Calculated properties

With PET-OMAD-S (machine-learned potential), we obtain for Mo2Nb3ZrN6 [P3m1, No. 156] a frequency of the lowest Γ-point optical mode (negative values denote imaginary frequencies) of 89.94 1/cm. With PET-OMat-S (machine-learned potential), we obtain for ZrNbN2 [P4/mmm] a frequency of the lowest Γ-point optical mode (negative values denote imaginary frequencies) of 47.35 1/cm. With PET-MAD-S 1.6 (machine-learned potential), we obtain for AlB3N2As2 [Cm] a frequency of the lowest Γ-point optical mode (negative values denote imaginary frequencies) of -120.9 1/cm. Calculations on TaNbC2 [P-6m2] with PET-OMAD-S (machine-learned potential) yield a frequency of the lowest Γ-point optical mode (negative values denote imaginary frequencies) of 100.8 1/cm.